With DFT-LDA, we obtain for the (010) surface of TiMoPt2Ni2 [Cm] (5.5 Å film) a theoretical bandgap of 0.00 eV.